[r2SCAN] zinc-blende CdTe [F-43m], +2% biaxial strain in the (111) plane, other dimensions held: energy relative to the unstrained cell = 7.207 meV/atom, mean in-plane stress, positive in tension = 1.736 GPa